{"formula": "orthorhombic Ag1 Ba1 Sc1 Se1 Te2", "sg": "No. 63", "xc": "r2SCAN+rVV10", "elastic tensor component C11 [GPa]": 85.7, "elastic tensor component C12 [GPa]": 31.7, "elastic tensor component C13 [GPa]": 28.9, "elastic tensor component C22 [GPa]": 68.6, "elastic tensor component C23 [GPa]": 31.5, "elastic tensor component C33 [GPa]": 90.8}
{"formula": "cubic Cu3 La3 Sb4", "sg": "No. 220", "xc": "DFT (r2SCAN)", "elastic tensor component C11 [GPa]": 141, "elastic tensor component C12 [GPa]": 40.3, "elastic tensor component C44 [GPa]": 48.2}
{"formula": "SI2O6", "sg": "C2/c", "xc": "r2SCAN+rVV10", "elastic tensor component C11 [GPa]": 140, "elastic tensor component C12 [GPa]": 81.2, "elastic tensor component C13 [GPa]": 6.3, "elastic tensor component C22 [GPa]": 86.6, "elastic tensor component C23 [GPa]": 9.1, "elastic tensor component C33 [GPa]": 32.0}
{"formula": "monoclinic Ca3 Cu2 Ge4", "sg": "No. 12", "xc": "DFT (r2SCAN)", "elastic tensor component C44 [GPa]": 44.4, "elastic tensor component C55 [GPa]": 49.0, "elastic tensor component C66 [GPa]": 41.2, "elastic tensor component C15 [GPa]": -14.2, "elastic tensor component C25 [GPa]": -14.5, "elastic tensor component C35 [GPa]": -21.7}
{"formula": "triclinic As2 C1 O5", "sg": "No. 1", "xc": "r2SCAN+rVV10", "elastic tensor component C45 [GPa]": 12.2, "elastic tensor component C46 [GPa]": 9.6, "elastic tensor component C56 [GPa]": 3.7}
{"formula": "orthorhombic Mn3 Ru4 V1", "sg": "No. 47", "xc": "DFT (r2SCAN)", "elastic tensor component C11 [GPa]": 328, "elastic tensor component C12 [GPa]": 163, "elastic tensor component C13 [GPa]": 169, "elastic tensor component C22 [GPa]": 379, "elastic tensor component C23 [GPa]": 98.5, "elastic tensor component C33 [GPa]": 377}
{"formula": "hexagonal In1 Ni1 Ti1", "sg": "No. 194", "xc": "DFT (r2SCAN)", "elastic tensor component C11 [GPa]": 225, "elastic tensor component C12 [GPa]": 123, "elastic tensor component C13 [GPa]": 82.9, "elastic tensor component C33 [GPa]": 216, "elastic tensor component C44 [GPa]": 63.3}
{"formula": "carlfriesite (CaTe3O8)", "xc": "DFT (r2SCAN)", "elastic tensor component C11 [GPa]": 97.1, "elastic tensor component C12 [GPa]": 25.7, "elastic tensor component C13 [GPa]": 39.9, "elastic tensor component C22 [GPa]": 96.4, "elastic tensor component C23 [GPa]": 42.9, "elastic tensor component C33 [GPa]": 241}
{"formula": "ZnSiAsP", "sg": "I212121", "xc": "DFT (r2SCAN)", "elastic tensor component C11 [GPa]": 135, "elastic tensor component C12 [GPa]": 56.9, "elastic tensor component C13 [GPa]": 61.7, "elastic tensor component C22 [GPa]": 135, "elastic tensor component C23 [GPa]": 61.7, "elastic tensor component C33 [GPa]": 133}
{"formula": "orthorhombic Mn1 Ti2 Zr1", "sg": "No. 71", "xc": "DFT (r2SCAN)", "elastic tensor component C44 [GPa]": 66.2, "elastic tensor component C55 [GPa]": 61.1, "elastic tensor component C66 [GPa]": 42.8}
{"formula": "hexagonal H7 Mg3 Mn1", "sg": "No. 194", "xc": "DFT (r2SCAN)", "elastic tensor component C11 [GPa]": 128, "elastic tensor component C12 [GPa]": 23.9, "elastic tensor component C13 [GPa]": 36.1, "elastic tensor component C33 [GPa]": 190, "elastic tensor component C44 [GPa]": 52.6}
{"formula": "orthorhombic Al3 Pt2 Zn1", "sg": "No. 26", "xc": "DFT (r2SCAN)", "elastic tensor component C11 [GPa]": 281, "elastic tensor component C12 [GPa]": 125, "elastic tensor component C13 [GPa]": 146, "elastic tensor component C22 [GPa]": 254, "elastic tensor component C23 [GPa]": 92.8, "elastic tensor component C33 [GPa]": 139}